Computed values

Na2ScSbSe4 (space group P2/m) by revTPSS (remark: doubtful: it includes the strain energy of another functional's geometry) → enthalpy of formation -1.18 eV atom⁻¹
ordered K0.5Li0.5MgBi (space group P4mm) by LAK → enthalpy of formation -0.39 eV atom⁻¹
ordered InP0.4As0.4Sb0.2 (space group Imm2) by LDA → enthalpy of formation -0.15 eV atom⁻¹
NaLiMgSe2 (space group I-4m2) by vdW-DF-cx → enthalpy of formation -1.22 eV atom⁻¹
Ca2SbF (space group Pmmn) by WC → enthalpy of formation -2.21 eV atom⁻¹
TiAl2 (space group Cmmm) by PET-OMat-S (machine-learned potential) → enthalpy of formation -0.44 eV atom⁻¹
Zr2InN (space group R3m) by RPA@r2SCAN → enthalpy of formation -1.14 eV atom⁻¹
InBiTe2 (space group R3m) by r2SCAN → enthalpy of formation -0.25 eV atom⁻¹